When Br6Cs2CuPu in C2/m, No. 12 is calculated with r2SCAN+rVV10 shifted to the HSE06 gap, the refractive index at 589 nm (nearly perpendicular to the bc plane) is 1.81, the refractive index at 589 nm (along b) is 1.82 and the refractive index at 589 nm (at 6° from c) is 1.89. We ran r2SCAN+rVV10 shifted to the HSE06 gap on C15H17N3O2S in P-1 and found that its refractive index at 589 nm (at 16° from a) is 1.66, its refractive index at 589 nm (at 40° from b) is 2.13 and its refractive index at 589 nm (at 35° from c) is 3.41. When Li3NpSe6Y2 in C2/m, No. 12 is calculated with r2SCAN shifted to the HSE06 gap, the refractive index at 589 nm (perpendicular to the ab plane) is 2.46, the refractive index at 589 nm (along a) is 2.90 and the refractive index at 589 nm (along b) is 2.92. We ran r2SCAN shifted to the HSE06 gap on Ca3MoO6 in R-3, No. 148 and found that its refractive index at 589 nm (across c) is 2.13 and its refractive index at 589 nm (along c) is 2.10.